{"compound": "a single Mn adatom on Au(111) under 3% of biaxial compression", "method": "r²SCAN+rVV10", "energy cost of moving from the fcc to the hcp hollow [eV]": 0.019}
{"compound": "α-cristobalite SiO2(101) surface with 4.9 single silanol groups per nm²", "system": "band of the O-H stretch of hydrogen-bonded OH bonded to Hf and Si (one mode per cell) at the reacting site before the step O-HfCl3* + O → O-HfOCl2* + Cl (earlier: HfCl4 binds at O-H and loses Cl as HCl), 1.6 nm² surface cell", "method": "PBEsol", "remark": "not checked against measurements", "IR intensity per cell with the field normal to the surface [km/mol]": 2.2}
{"compound": "O vacancy near the interface of HfO2 on SiO2 on Si(001)", "system": "0.1 Å inside the amorphous HfO2 layer from interface 3 (second SiO2/HfO2 boundary), 2 Hf and 1 Si neighbours bonded", "method": "HISS", "remark": "one site in one model; a metastable level in HSE06; a lower structure may be missing; the same calculation in HSE06 missed its lab check", "(+2/+1) charge transition level above the Si VBM [eV]": 1.31}
{"compound": "amorphous Ga2O3 (a-Ga2O3)", "system": "Ga atom (bonded to 5 O; 3.50 Å from the defect) at an O vacancy with one H 3.0 Å away (charge -1; as H on metal; the missing O was bonded to 3 Ga; the metals nearest to the vacant site are Ga at 1.0 Å, Ga at 1.8 Å, Ga at 2.5 Å, Ga at 3.0 Å and Ga at 3.2 Å)", "method": "r2SCAN", "remark": "such values missed their lab check; a learned potential made the glass; metals trap two of the electrons; includes a lasting rearrangement of the glass", "⁷¹Ga quadrupolar coupling constant C_Q [MHz]": -21.2, "asymmetry parameter of the nuclear quadrupole interaction": 0.88}
{"compound": "bare alpha-Al2O3 (0001)", "system": "surface Al atom (bonded to 5 O; 1.5 Å below the adsorbate-free surface's top heavy atom; one of 2 alike) beside reacted WCl6 (split into Cl5OW (with O from the slab, on Al) and Cl (on Al)), adsorbed at an areal density of 0.73/nm²", "method": "r²SCAN ΔSCF on r²SCAN+rVV10 geometries", "remark": "its lab check passed, but had no case like this; other products may be lower", "ΔEB(Al 2p3/2) relative to the substrate line [eV]": -0.02, "ΔBE_initial(Al 2p3/2) vs. substrate peak [eV]": -0.11, "ΔBE_final(Al 2p3/2) vs. substrate peak [eV]": 0.09}
{"compound": "wurtzite GaN", "system": "As-Mn pair (AsN–MnGa), charge +2, spin 1, about C3v symmetry, nucleus: Ga with 4 N at 1.91 to 2.01 Å, 2.91 Å from the atom with the most spin, mean of 3 alike", "method": "PBEsol on HSE06 geometries", "remark": "the isotropic part lacks core polarization", "Fermi contact term for ⁶⁹Ga [MHz]": 31.3, "b(⁶⁹Ga) (axial hf term, A∥ = a + 2b) [MHz]": 2.91}
{"compound": "ZrHfO4", "space_group": "Pc, No. 7", "system": "Ta substituting for Hf (TaHf), polar orthorhombic phase, Hf and Zr in alternate (001) planes, charge 0, spin 1/2, about C1 symmetry, nucleus: O with 1 Hf at 2.12 Å, 2 Zr at 2.15 to 2.24 Å and 1 Ta at 2.23 Å, 2.23 Å from the atom with the most spin", "method": "PBEsol on HSE06 geometries", "¹⁷O hyperfine coupling (Axx + Ayy + Azz)/3 [MHz]": 0.91, "¹⁷O anisotropic hfi parameter (A∥ − a)/2 [MHz]": -3.02, "electric quadrupole interaction constant eQV_zz/h of O-17 [MHz]": 0.79, "N↑ − N↓ in the atom's Voronoi cell [electrons]": 0.035}
{"compound": "Ru(0001) surface with a 1/4 ML p(2×2) oxygen adlayer in hcp hollow sites", "system": "surface Ru atom (bonded to 9 Ru, and to O of the adsorbate; 1.1 Å below the adsorbate-free surface's top heavy atom; one of 2 alike) beside intact adsorbed Hf(OtBu)4, adsorbed at an areal density of 0.57/nm²", "method": "r²SCAN+rVV10", "remark": "a bond of the surface opens", "minimum Ru–Ru bond length [Å]": 2.62, "longest Ru–Ru bond [Å]": 2.78, "Ru–O bond length to the adsorbate [Å]": 2.33}
{"compound": "reaction Mo((CH3)3CN)2Cl2* + Al* → Mo((CH3)3CN)2Cl* + AlCl* on Mo(110) precovered with 14.3 Al per nm²", "system": "supercell area of 1.75 nm²", "method": "RPBE//rev-vdW-DF2", "remark": "an adsorbed state may be short-lived; it may split as it lands", "Ea relative to separately adsorbed reactants [eV]": 0.37}
{"compound": "Rh interstitial in a-MgAl2O4", "system": "for q = 0, averaged over cells with only the lowest-energy site of each counted", "method": "DD-PBE0 on r²SCAN geometries", "remark": "not checked against measurements; a learned potential made the glass", "solution energy relative to an isolated Rh atom [eV]": -1.15}
{"compound": "the reaction ZnI* → Zn* + I* on Cu(111)", "method": "harmonic transition-state theory on RPBE//rev-vdW-DF2", "remark": "no saddle was found on the path", "base-10 logarithm of the per-site reverse rate constant in s⁻¹ at 300 °C and unit coverages": 12.7}
{"compound": "interstitial H in amorphous In-Mg-Zn oxide (In:Mg:Zn = 3:1:2)", "system": "Fermi level at the conduction band minimum, against ½H2", "method": "DD-PBE0", "remark": "a learned potential made the glass; not checked against measurements", "root-mean-square deviation of the formation energy from its site average, charge +1 [eV]": 0.25, "site-to-site standard deviation of the defect formation energy (q = -1, hydride only for q = -1) [eV]": 0.32}
{"compound": "amorphous In-Ga-Zn oxide (In:Ga:Zn = 2:3:1)", "system": "In atom (bonded to 6 O; 3.91 Å from the defect) at interstitial H (charge -1; as a hydroxyl; nearest metals Zn at 2.2 Å, In at 2.4 Å, In at 2.6 Å, In at 2.8 Å and Ga at 3.3 Å)", "method": "LAK on r²SCAN geometries", "remark": "such values missed their lab check, which had only other elements; a learned potential made the glass; metals trap two of the electrons, and in HSE06 such forms are almost never as stable as charge +1", "nuclear quadrupole interaction constant C_Q(¹¹⁵In) [MHz]": -155}
{"compound": "crystalline germanium (Fd-3m) with 6.8×10²⁰ cm⁻³ of sulfur impurities occupying 1.56% of the lattice sites", "system": "periodic charge-neutral doping, pristine r2SCAN lattice constants, SOC not included, using the L-valley conduction band edge", "method": "r2SCAN", "remark": "not checked against measurements; its carriers are neither clearly free nor bound", "energy of the Γ valley above the CBM (undoped) [eV]": -0.062, "energy of the Δ valley (0.81 of the way from Γ to X) above the conduction band minimum in the undoped host [eV]": 0.346}
{"compound": "bare (001) surface of monoclinic HfO2", "system": "Al atom (in C4H10AlO; bonded to O and C, and to 2 O of the surface) of reacted AlMe2(OiPr) (split into C4H10AlO (on Hf and O) and CH3 (on Hf)), adsorbed at an areal density of 0.95/nm²", "method": "HSE06 ΔSCF on r²SCAN+rVV10 geometries", "remark": "not checked against measurements; the surface is metastable, as it has a lower form; other products may be lower", "ΔEb(Al 2p3/2) relative to the Al site with bonds to O and 2 C in an isolated Me2Al(OiPr) molecule [eV]": -0.25}
{"compound": "aqueous cleavage of the Ge-Ge bond of Ge(OGeH3)3-GeH3 (a cluster model of germanium under its native oxide) by HF", "system": "3 extra explicit H2O, [etchant] = 1 M, associative pathway", "method": "LC-ωPBE-D3(BJ)/SMD//B3LYP-D4", "remark": "this method missed its lab check; ωB97M-V's barriers for Ge and SiGe are far above those from measured etch rates", "Δ‡G at 25 °C (greatest increase from the reactants or any preceding local minimum) [kJ/mol]": 171.1, "log₁₀(k_TST/s⁻¹) per bond (25 °C, [etchant] = 1 M)": -17.2}